DFT results

Compound	Space group	System	Functional	Remark	Result
Ge8SSe7	No. 6	biaxially strained by -1.2% in the (001) plane	rev-vdW-DF2	-	strain energy 2.251 meV per atom; mean in-plane stress (negative in compression) -1.244 GPa
InGaAlP3	Imm2	-2% biaxial strain in the (001) plane	PBE+D3(BJ)	-	strain energy 6.581 meV per atom; mean in-plane stress (negative in compression) -2.467 GPa
Hf4ZrC2N3	No. 44	(001) biaxial strain, ε∥ = +3%, ε⊥ = 0	PET-OMat-S (machine-learned potential)	-	strain energy 37.41 meV per atom; mean in-plane stress (negative in compression) 15.64 GPa
SiO2	No. 56	(100) biaxial strain, ε∥ = +3%, ε⊥ = 0	DFT (r2SCAN)	doubtful	strain energy 20.37 meV per atom
In2Ga2PAs2Sb	No. 25	+1.6% uniaxial strain parallel to [001]	revPBE+D3(BJ)	-	strain energy 1.188 meV per atom; uniaxial stress (tension positive) 0.925 GPa
Mo2Se2TeS	-	two-dimensional crystal, ε_biax = +1.5% in plane	CHGNet 0.3.0 (machine-learned potential)	-	strain energy 2.274 meV per atom; mean in-plane 2D stress (positive = tensile) 0.654 N/m
Y2InGa3N6	No. 157	(0001) biaxial strain, ε∥ = -3%, ε⊥ = 0	PET-MAD-S 1.6 (machine-learned potential)	-	strain energy 25.47 meV per atom; mean in-plane stress (negative in compression) -10.17 GPa
sinoite (Si2N2O)	-	+2% uniaxial strain parallel to [100]	DFT-PBE	-	strain energy 4.064 meV per atom; uniaxial stress (tension positive) 5.551 GPa
Cu2NiSn	No. 38	biaxially strained by +2% in the (001) plane	PET-OMat-S (machine-learned potential)	-	strain energy 5.942 meV per atom; mean in-plane stress (negative in compression) 3.279 GPa
HfTiS2Se2	-	two-dimensional crystal, ε_biax = +1.6% in plane	DFT-PBEsol	-	strain energy 4.337 meV per atom; mean in-plane 2D stress (positive = tensile) 1.114 N/m
Mg2GeSiN4	No. 7	+3.6% [100] uniaxial strain, lateral dimensions fixed	DFT-PBEsol	doubtful	strain energy 13.08 meV per atom
In4PAs2Sb	No. 38	under +6.75% shear between [001] and [100]	DFT-PBEsol	-	strain energy 13.55 meV per atom; τ_shear 2.231 GPa
BaSrIn2O5	Cc	+1.5% uniaxial strain along [100]	SevenNet-0 (machine-learned potential)	-	strain energy 1.020 meV per atom; uniaxial stress (tension positive) 1.280 GPa
Ce2CdHgO6	No. 155	biaxially strained by +1.2% in the (11-20) plane	DFT-PBEsol	-	strain energy 1.654 meV per atom; mean in-plane stress (negative in compression) 1.654 GPa
clinopyroxene CaMgSi2O6	-	biaxially strained by -1% in the (001) plane	DFT-PBEsol	-	strain energy 1.880 meV per atom; mean in-plane stress (negative in compression) -2.420 GPa
HfZrTi2O8	C222	+3.6% uniaxial strain along [001]	DFT-PBEsol	-	strain energy 6.992 meV per atom; uniaxial stress (tension positive) 5.106 GPa
CaHfO2F2	No. 160	-2.4% uniaxial strain parallel to [11-20]	DFT-PBE	-	strain energy 2.640 meV per atom; uniaxial stress (tension positive) -2.924 GPa
WTi3Si4	No. 25	-4.5% uniaxial strain parallel to [001]	PET-MAD-S 1.6 (machine-learned potential)	-	strain energy 7.841 meV per atom; uniaxial stress (tension positive) -3.052 GPa
β-CuCl	-	biaxially strained by +0.5% in the (0001) plane	SevenNet-l3i5 (machine-learned potential)	-	strain energy 0.195 meV per atom; mean in-plane stress (negative in compression) 0.320 GPa
t-ZrO2	-	biaxially strained by -1% in the (110) plane	rigid-ion Morse (force field)	doubtful	strain energy 5.282 meV per atom; mean in-plane stress (negative in compression) -7.796 GPa
perovskite BaSnO3	-	-1% uniaxial strain parallel to [111]	rigid-ion Morse (force field)	-	strain energy 1.069 meV per atom; uniaxial stress (tension positive) -2.440 GPa
ferroelectric LiTaO3	No. 161	biaxially strained by +2.4% in the (11-20) plane	PET-OMAD-S (machine-learned potential)	-	strain energy 10.29 meV per atom; mean in-plane stress (negative in compression) 6.232 GPa
AlB2-type YB2	P6/mmm	-3% uniaxial strain along [11-20]	PET-MAD-S 1.6 (machine-learned potential)	-	strain energy 11.16 meV per atom; uniaxial stress (tension positive) -9.938 GPa
inverse perovskite Ca3PbO	-	+2% [110] uniaxial strain, lateral dimensions fixed	DFT-PBEsol	-	strain energy 3.150 meV per atom; uniaxial stress (tension positive) 2.302 GPa
Li8PbO6	No. 148	biaxially strained by -3% in the (11-20) plane	DFT-PBEsol	-	strain energy 9.808 meV per atom; mean in-plane stress (negative in compression) -5.405 GPa
TaNbAs2	No. 44	biaxially strained by +0.8% in the (100) plane	LAK	-	strain energy 1.736 meV per atom; mean in-plane stress (negative in compression) 1.976 GPa
Al2PAs	No. 156	biaxially strained by -1% in the (0001) plane	DFT (r2SCAN)	-	strain energy 2.565 meV per atom; mean in-plane stress (negative in compression) -1.927 GPa
Fe3Ni2	No. 12	(100) biaxial strain, ε∥ = +2.4%, ε⊥ = 0	DFT-PBEsol	doubtful	strain energy 15.56 meV per atom
Mo2S3Te	P-6m2	+1% biaxial strain in the (0001) plane	PBE+D3(BJ)	-	strain energy 2.503 meV per atom; mean in-plane stress (negative in compression) 2.345 GPa
antifluorite Li2Se	No. 225	biaxially strained by +1.5% in the (110) plane	DFT (r2SCAN)	-	strain energy 1.789 meV per atom; mean in-plane stress (negative in compression) 1.162 GPa
wurtzite GaN	No. 186	under +3.6% shear between [0001] and [11-20]	Tersoff (force field)	-	strain energy 3.779 meV per atom; τ_shear 2.999 GPa
GaAl3N4	Pm	+3.6% shear strain between [100] and [010]	PET-MAD-S 1.6+D3(BJ) (machine-learned potential)	-	strain energy 4.740 meV per atom; τ_shear 3.991 GPa